{"formula": "SnAlZr10Sb4", "sg": "I422", "xc": "r2SCAN", "CIE L*": 73, "CIELAB a*": 2, "CIELAB yellow-blue coordinate b*": 4, "chroma C*": 5}
{"formula": "PdBaSi", "sg": "P213", "xc": "r2SCAN", "C11 [GPa]": 96.8, "C12 [GPa]": 53.2, "C44 [GPa]": 30.2}
{"formula": "AlPdMgSc", "sg": "F-43m", "xc": "r2SCAN", "λ at the reflectance dip [nm]": 420, "reflectance at the dip minimum [%]": 36}
{"formula": "Ag2NO3Br", "sg": "Pnma", "xc": "r2SCAN", "zz component of the N electric-field-gradient tensor in its principal axis system [×10²¹ V/m²]": -1.08, "EFG asymmetry (N)": 0.11, "N quadrupolar coupling magnitude [MHz]": 0.535, "highest ν_NQR(N) [MHz]": 0.415, "zz component of the Br electric-field-gradient tensor in its principal axis system [×10²¹ V/m²]": 4.35, "EFG asymmetry (Br)": 0.86}
{"formula": "ScKGeSe3", "sg": "P21/m", "xc": "r2SCAN+rVV10", "Sc quadrupolar coupling magnitude [MHz]": 1.83, "highest ν_NQR(Sc) [MHz]": 0.388, "zz component of the Ge electric-field-gradient tensor in its principal axis system [×10²¹ V/m²]": -7.48, "EFG asymmetry (Ge)": 0.37, "Ge quadrupolar coupling magnitude [MHz]": 35.4, "highest ν_NQR(Ge) [MHz]": 5.84}
{"formula": "InAg5Ca6", "sg": "Cmmm", "xc": "r2SCAN", "volume [Å3/atom]": 25.6}
{"formula": "Al2Au3Zr2", "sg": "C2/m", "xc": "r2SCAN", "CIE L*": 79, "CIELAB a*": -1, "CIELAB yellow-blue coordinate b*": 2, "chroma C*": 2}
{"formula": "Sn2InBiBr8", "sg": "P-1", "xc": "r2SCAN+rVV10", "ΔE_hull [meV atom⁻¹]": 87, "cohesive energy per atom [eV per atom]": 2.75, "calculated density [g/cm3]": 4.66, "E_form (SOC) [eV per atom]": -0.718}
{"formula": "Ti2PS2", "sg": "R-3m", "xc": "r2SCAN+rVV10", "small-sphere absorption in water over the 400–700 nm range [μm²/μm³]": 13, "small-sphere absorption in water over the 700–1350 nm range [μm²/μm³]": 8.1}
{"formula": "Cs2Np2VSe6", "sg": "C2/m", "xc": "r2SCAN+rVV10", "energy separation between the spin-up and spin-down valence band maxima [eV]": 1.10, "energy separation between the spin-up and spin-down conduction band minima [eV]": 1.02}
{"formula": "Rh4Mg2La2B", "sg": "I4/mmm", "xc": "r2SCAN", "partial DOS of La 5d states at E_F per eV and La atom": 0.39, "partial DOS of La 4f states at E_F per eV and La atom": 0.056, "partial DOS of Rh 4d states at E_F per eV and Rh atom": 0.42, "partial DOS of B 2p states at E_F per eV and B atom": 0.77}
{"formula": "Au2O6S", "sg": "Pc", "xc": "r2SCAN", "C44 [GPa]": 24.4, "C55 [GPa]": 24.5, "C66 [GPa]": 60.5, "C15 [GPa]": 27.2, "C25 [GPa]": 15.1, "C35 [GPa]": 6.4}